NaBiZr2O6 (C2/m) was studied in HSE06 hybrid DFT, where its mean bond length between the Zr site and its 5 nearest neighbours equals 2.052 Å.